BeAg2PbS4 (space group I-4, tetragonal) by r2SCAN meta-GGA => calculated Eg 0.41 eV
PtS (space group P42/mmc, tetragonal) by evGW0@r2SCAN => calculated Eg 1.43 eV [measured: band gap = 0.64 eV (thermal gap)]
Si3Ge2Sn (space group I-4m2), -1.2% uniaxial strain along [001] by DFT (PBEsol) (remark: doubtful: the gap is so narrow that the bands may be crossed or inverted) => calculated Eg 0.04 eV
W3NbSi8 (space group P4/mmm, tetragonal) by optB88-vdW => calculated Eg 0.00 eV
KSrZr2O6 (space group P4/mmm) by HSE06 hybrid DFT => calculated Eg 0.00 eV
BaWS4 (space group I41/a) by evGW0@PBEsol => calculated Eg 3.02 eV
CrZrWN3 (space group P3m1, trigonal) by optB88-vdW => calculated Eg 0.00 eV
IrCrO4 (space group Cmmm, orthorhombic) by DFT (PBEsol) => calculated Eg 0.00 eV
RbBaSrTlI6 (space group R3, rhombohedral) by RS-DDH => calculated Eg 5.82 eV
ZrAuCd4 (space group P6/mmm, hexagonal), on the lattice of ZrAuZn4 by DFT (PBEsol) => calculated Eg 0.00 eV
GaAl4PSb4 (space group R3m, rhombohedral), +3% biaxial strain in the (0001) plane, other dimensions held by HSEsol => calculated Eg 0.58 eV
ZrCoNiGa (space group Imm2, orthorhombic) by r2SCAN meta-GGA => calculated Eg 0.00 eV
Li4Sn2Se3STe2 (space group P1, triclinic) by r2SCAN0 => calculated Eg 3.39 eV
Te2SeSO8 (space group Cm, monoclinic), +2% biaxial strain in the (010) plane by PBEsol+D3(BJ) => calculated Eg 2.90 eV
BaPdF6 (space group Fm-3m, cubic) by HSE06 hybrid DFT => calculated Eg 4.60 eV
PtAl3 (space group P63/mmc, hexagonal) by DFT-LDA => calculated Eg 0.00 eV
rhombohedral MoS2 by HSE06+D3(BJ) => calculated Eg 1.28 eV
HgZnCdSe3 (space group Cc, monoclinic), -2% uniaxial strain along [010] by HSE06 hybrid DFT => calculated Eg 1.09 eV
Sc5Al2N7 (space group R-3m, rhombohedral), +1.5% biaxial strain in the (0001) plane, other dimensions held by HSE06 hybrid DFT => calculated Eg 1.33 eV
ZnPt2Si2 (space group C2/m, monoclinic) by r2SCAN+rVV10 => calculated Eg 0.00 eV
Ga2Al2N3Sb (space group C2, monoclinic) by optB88-vdW => calculated Eg 0.00 eV
CrAl2Ga2 (space group Fmmm, orthorhombic) by HSE06 hybrid DFT => calculated Eg 0.00 eV
Mo4RuAlN2 (space group P-6m2, hexagonal), on the lattice of Ti4RuAlN2 by HISS => calculated Eg 0.00 eV
AlSc2Ga2N5 (space group R-3m, rhombohedral) by HSE06 hybrid DFT => calculated Eg 1.92 eV